DFT results

DFT-PBEsol run on BaPbTi₂O₆ (#38), uniaxially strained by +1.6% along [010] finished: energy difference ΔE with respect to the unstrained lattice = 1.978 meV atom⁻¹, axial stress under uniaxial loading (tensile positive) = 3.301 GPa
DFT-r2SCAN run on Nb2CrMn3Ir6 (C2/m) (remark: doubtful: it relaxed to a cell whose proportions differ from the given one's by over 8%) finished: DOS near EF (about ±0.4 eV) = 0.704 states/eV per atom, spin polarization near the Fermi level = 30.98 %, largest atomic spin magnetic moment = 3.818 μB
DFT-PBEsol run on Pd₃Mg₇ (#229) finished: E_form = -0.40 eV atom⁻¹
PET-MAD-S 1.6 (machine-learned potential) run on LiAg₂SbCl₆ (#146) finished: K0 = 30 GPa